formula; system; functional; remark; result
bare RuAl(110); "surface Ru atom (bonded to H, 6 Al and 4 Ru; level with the adsorbate-free surface's top heavy atom) beside intact adsorbed AlEt3, coverage 1.00 per nm²"; r2SCAN ΔSCF on r2SCAN+rVV10 geometries; "its lab check passed, but had no case like this; its calibration, in a metal, may not carry over"; core-level Ru 3d5/2 binding energy (from the Fermi level, calibrated to one measured line) 278.64 eV
the aqueous cleavage of the Si-Ge bond of SiH2(GeH3)-GeH3 (a cluster model of SiGe) by water (helped by NH3); 3 further explicit waters, etchant at 1 mol/L, an alternative to the lowest path found, associative path; ωB97M-V/SMD//B3LYP-D4; "this method missed its lab check; rough, as a constrained structure stands in for a saddle; ωB97M-V's barriers for Ge and SiGe are far above those from measured etch rates"; Gibbs energy barrier at 25 °C (largest rise from the reactants or any minimum reached first) 82.4 kJ/mol
clean Si(001)-2×1, strained by +3.0% in its plane, with its top layer of As; reaction 2 As (top layer) → As2(g) + a dimer vacancy (desorption of a group V dimer) at the two atoms of one dimer (bare As and bare As), surface supercell of 2.51 nm²; HSE06-D3(BJ)//r2SCAN+rVV10; "not checked against measurements; for the first to leave a perfect terrace"; reaction energy (to the separated products) 6.55 eV
am-InGaZnO4; "O atom (bonded to 1 In, 1 Ga and 1 Zn; to 1 In, 1 Ga and 2 Zn without the defect; 3.54 Å from the defect) at interstitial H (charge -1; as a hydroxyl; nearest metals Zn at 2.4 Å, Ga at 2.4 Å, Zn at 2.5 Å, In at 2.7 Å and In at 2.8 Å)"; LAK on r2SCAN geometries; "such values missed their lab check; a learned potential made the glass; metals trap two of the electrons, and in HSE06 such forms are almost never as stable as charge +1"; quadrupole coupling C_Q of ¹⁷O 4.35 MHz